Computed values

With r2SCAN+rVV10, we obtain for trimethyl(pyrrolidino)silane adsorbed on hydroxylated monoclinic HfO2(-111), with 2.3 terminal OH and 2.3 bridging OH per nm² (molecular adsorption, coverage 0.76 nm⁻²) a Bader net charge on the adsorbed molecule or its fragments of 0.07 e and an adsorption-induced vacuum level shift of -0.67 eV.